Q: What does r2SCAN give for the magnesium zinc nitride Mg5ZnN4 (space group Pmmn)?
A: The density is 3.32 g/cm^3, the energy relative to the most stable decomposition products is 98 meV per atom and the cohesive energy of the solid is 3.62 eV atom⁻¹.